DFT results

compound & symmetry & case & theory & remark & result \\
\hline
anti-Ruddlesden-Popper Ba₄Sb₂O & - & electrons in the conduction band & r2SCAN with spin–orbit coupling & The undoped crystal's own electrons and holes change the coefficient by 10 μV/K or more up to 10¹⁸ per cm³ at 900 K, and the second set's often at heavier doping and lower temperature too. Those values hang on the gap, and on giving electrons and holes the same relaxation time. r2SCAN usually makes a gap too narrow. HSE06 gives these bands a gap of 0.95 eV & maximum S²σ/τ at 900 K for abs(S) ≥ 100 μV/K 15 ×10¹⁰ W/(m K² s) \\
PbYCuS3 & Pnma & - & DFT-r2SCAN & - & one-dimensional r.m.s. amplitude of vibration of lead atoms at 298 K 0.170 angstrom; one-dimensional r.m.s. amplitude of vibration of yttrium atoms at 298 K 0.088 angstrom; one-dimensional r.m.s. amplitude of vibration of copper atoms at 298 K 0.118 angstrom; one-dimensional r.m.s. amplitude of vibration of sulfur atoms at 298 K 0.094 angstrom \\
V2Co4Ni3 & C2/m & - & r2SCAN with spin–orbit coupling & - & anisotropy constant K 0.25 MJ/m³; magnetic anisotropy ΔE 0.026 meV per magnetic atom; magnetic anisotropy field HK 1.0 T; magnetic hardness parameter √(K/(μ₀M_s²)) 0.89; theoretical limit of the magnetic energy product (BH)_max 80 kJ/m³ \\
Cs2 F6 Ga1 Na1 & R3̄m & p-type carriers & HSE06 with spin–orbit coupling & The holes are so heavy that they may hop rather than move in bands, which the calculation assumes & Seebeck coefficient at 900 K and a carrier concentration of 1e+18 cm⁻³ 938 μV K⁻¹; Seebeck coefficient at 900 K and a carrier concentration of 1e+19 cm⁻³ 739 μV K⁻¹; Seebeck coefficient at 900 K and a carrier concentration of 1e+20 cm⁻³ 541 μV K⁻¹; Seebeck coefficient at 900 K and a carrier concentration of 1e+21 cm⁻³ 344 μV K⁻¹ \\
Mn1 N1 & F4̄3m & - & DFT-r2SCAN & With all its spins parallel, the crystal lies 151 meV per spin above this order in r2SCAN, which is far more than in the model. So its spins don't follow the model, and none of these values can be relied on & Weiss temperature 289 K \\
GaAs(111)B/AlP(111)A, fit 3 & - & - & r2SCAN+rVV10 with HSE06 band edges & not checked against measurements & conduction band lineup (GaAs measured from AlP) 0.27 eV \\
Mo3 Si4 Ti2 & Pnma & - & DFT-r2SCAN & - & energy above hull (E_hull) 11 meV per atom \\
As2 Eu1 O6 & P3̄1m & - & r2SCAN+U & - & Curie point Tc 0.47 K; magnetic transition temperature (MFA) 0.57 K; Weiss temperature 0.57 K; magnon bandwidth 0.080 meV; Dsw 0.31 meV Å²; exchange stiffness A 0.01 pJ/m \\